Computed values

With DD-RSH-CAM, we obtain for an O monovacancy in wolframite-type O₄ScTa (site 4g at 0.28 0.39 0.06) (remark: further charges may be stable) a zero phonon line (hole capture at charge +1) of 4.53 eV, a relaxation energy (hole capture at charge +1) of 1.33 eV, a mean phonon energy (hole capture at charge +1) of 57 meV, a lower bound on the Huang Rhys factor (hole capture at charge +1) of 23.1, a classical barrier to nonradiative capture (hole capture at charge +1) of 1.93 eV and an emission peak if radiative (hole capture at charge +1) of 3.20 eV.

Calculations on a Sb-for-Sn substitution in TiSn₇O₁₆ (titanium tin oxide) in Immm (site 4j at 0.5 0 0.38) with r2SCAN with HSE06 band edges (remark: further charges may be stable) yield a zero phonon line (hole capture at charge 0) of 2.90 eV, a relaxation energy (hole capture at charge 0) of 0.69 eV, a mean phonon energy (hole capture at charge 0) of 78 meV, a lower bound on the Huang Rhys factor (hole capture at charge 0) of 8.9, a classical barrier to nonradiative capture (hole capture at charge 0) of 1.76 eV and an emission peak if radiative (hole capture at charge 0) of 2.21 eV.

With r2SCAN with HSE06 band edges, we obtain for Ba on Rb's site in Rb2WO4 in C2/m (site 4i at 0.01 0 0.24) (remark: further charges may be stable) a zero phonon line (hole capture at charge 0) of 4.47 eV, a relaxation energy (hole capture at charge 0) of 1.48 eV, a mean phonon energy (hole capture at charge 0) of 59 meV, a lower bound on the Huang Rhys factor (hole capture at charge 0) of 25.0, a classical barrier to nonradiative capture (hole capture at charge 0) of 1.51 eV and an emission peak if radiative (hole capture at charge 0) of 2.99 eV.

With r2SCAN with HSE06 band edges, we obtain for Li on Cd's site in CdSnF6 in R-3 (remark: further charges may be stable) a zero phonon line (electron capture at charge 0) of 3.71 eV, a relaxation energy (electron capture at charge 0) of 2.23 eV, a mean phonon energy (electron capture at charge 0) of 38 meV, a lower bound on the Huang Rhys factor (electron capture at charge 0) of 58.9, a classical barrier to nonradiative capture (electron capture at charge 0) of 0.24 eV and an emission peak if radiative (electron capture at charge 0) of 1.48 eV.